{"compound": "O12P4Sn(001) surface", "space_group": "Pbcn, #60", "system": "outermost layer O (out of 3 O), subsurface O, O, a half layer of P, P, O, 2 O (out of 3 O) and Sn", "method": "r²SCAN", "occupied surface-state energy referenced to the valence band top [eV]": 2.14, "isotropic part of the surface stress tensor (positive for tension) [N/m]": 0.3}
{"compound": "stannite copper cadmium tin selenide", "system": "V_Cu center", "method": "r2SCAN with HSE06 band edges", "(0/-1) thermodynamic transition level above the valence band edge [eV]": 0.04, "(0/-1) thermodynamic transition level below the conduction band edge [eV]": 0.57}
{"compound": "Rb2PtC2", "space_group": "P-3m1", "system": "(11-20) surface, ending in Rb2PtC2 over Rb2PtC2", "method": "r²SCAN", "surface energy γ [J/m^2]": 0.38}
{"compound": "bismuth(III) selenide", "space_group": "Pnma, #62", "method": "r2SCAN+rVV10", "monolayer ionization energy [eV]": 5.81, "monolayer electron affinity [eV]": 4.33, "geometric thickness of one layer (without vdW radii) [angstrom]": 6.27, "center-to-center distance between adjacent layers in the bulk [angstrom]": 5.98, "shortest interatomic distance between layers [angstrom]": 3.46}
{"compound": "PSrTe3", "space_group": "P21/c, #14", "system": "V_P center", "method": "HSE06", "(+1/-1) thermodynamic transition level above the valence band edge [eV]": 1.15, "(+1/-1) thermodynamic transition level below the conduction band edge [eV]": 0.70}
{"compound": "V5Si3", "space_group": "P63/mcm", "system": "(0001) surface, ending in half a plane of V over V3Si3", "method": "r²SCAN", "work function [eV]": 3.68}
{"compound": "sinoite (disilicon dinitride oxide)", "system": "(100) face, outermost layer a half layer of O, subsurface Si, from the bulk band edges", "method": "r²SCAN", "E_vac − E_VBM [eV]": 10.57}
{"compound": "La2O5Zn2", "space_group": "Pnma, #62", "system": "F_O center, 8d site (0.21, 0.52, 0.29)", "method": "r2SCAN with HSE06 band edges", "(+1/-1) thermodynamic transition level above the valence band edge [eV]": 2.96, "(+1/-1) thermodynamic transition level below the conduction band edge [eV]": 0.44}